When HCl adsorbed on Si(100)-(2×1), with one Cl on each dimer atom (coverage 0.85 per nm², intact) is calculated with r2SCAN+rVV10, the closest-contact distance between adsorbate H and surface Cl atoms not bonded to each other is 2.85 Å and the largest Δd(Cl-H) on adsorption is 0.004 Å.